Calculated properties

| crystal | symmetry | system | method | result |
|---|---|---|---|---|
| orthorhombic Si₂W | Cccm, #66 | - | Boltzmann transport with scattering in proportion to the density of states (r2SCAN's bands fitted to HSE06's, with spin-orbit coupling) | Seebeck coefficient S at 600 K and zero doping for a scattering rate proportional to the density of states 14 μV/K; thermoelectric power for 10²⁰ electrons/cm³ at 600 K assuming a relaxation time inversely proportional to the density of states 13 μV/K; Seebeck coefficient at 600 K and a hole concentration of 10²⁰ cm⁻³ (scattering rate proportional to the DOS) 14 μV/K |
| cubic NiP₂ | - | temperature: 600, bands: hse06 | Boltzmann transport with scattering in proportion to the density of states (r2SCAN's bands fitted to HSE06's, with spin-orbit coupling) | Seebeck coefficient S at 600 K and zero doping for a scattering rate proportional to the density of states 86 μV/K |
| tetragonal Ga₂Os | I4/mmm, #139 | - | Boltzmann transport with scattering in proportion to the density of states (r2SCAN's bands fitted to HSE06's, with spin-orbit coupling) | Seebeck coefficient S at 600 K and zero doping for a scattering rate proportional to the density of states 430 μV/K; thermoelectric power for 10²⁰ electrons/cm³ at 600 K assuming a relaxation time inversely proportional to the density of states -180 μV/K; Seebeck coefficient at 600 K and a hole concentration of 10²⁰ cm⁻³ (scattering rate proportional to the DOS) 80 μV/K |
| monoclinic HgSSn | P2₁/m, #11 | - | Boltzmann transport with scattering in proportion to the density of states (r2SCAN's bands fitted to HSE06's, with spin-orbit coupling) | Seebeck coefficient S at 600 K and zero doping for a scattering rate proportional to the density of states 39 μV/K; thermoelectric power for 10²⁰ electrons/cm³ at 600 K assuming a relaxation time inversely proportional to the density of states -7 μV/K; Seebeck coefficient at 600 K and a hole concentration of 10²⁰ cm⁻³ (scattering rate proportional to the DOS) 65 μV/K |
| orthorhombic In₄STe₂ | Pnnm, #58 | temperature: 600, bands: hse06 | Boltzmann transport with scattering in proportion to the density of states (r2SCAN's bands fitted to HSE06's, with spin-orbit coupling) | Seebeck coefficient S at 600 K and zero doping for a scattering rate proportional to the density of states -339 μV/K |
| AuSbTe | C2/c | temperature: 600, bands: hse06 | Boltzmann transport with scattering in proportion to the density of states (r2SCAN's bands fitted to HSE06's, with spin-orbit coupling) | Seebeck coefficient S at 600 K and zero doping for a scattering rate proportional to the density of states -271 μV/K |
| Sb4Te3Se3 | R3m | temperature: 600, bands: hse06 | Boltzmann transport with scattering in proportion to the density of states (r2SCAN's bands fitted to HSE06's, with spin-orbit coupling) | Seebeck coefficient S at 600 K and zero doping for a scattering rate proportional to the density of states 31 μV/K |
| triclinic Na₂PbSn₄Zn | P1, #1 | temperature: 600, bands: hse06 | Boltzmann transport with scattering in proportion to the density of states (r2SCAN's bands fitted to HSE06's, with spin-orbit coupling) | Seebeck coefficient S at 600 K and zero doping for a scattering rate proportional to the density of states -60 μV/K |
| orthorhombic B₄ScW | Pbam, #55 | temperature: 600, bands: hse06 | Boltzmann transport with scattering in proportion to the density of states (r2SCAN's bands fitted to HSE06's, with spin-orbit coupling) | Seebeck coefficient S at 600 K and zero doping for a scattering rate proportional to the density of states 176 μV/K |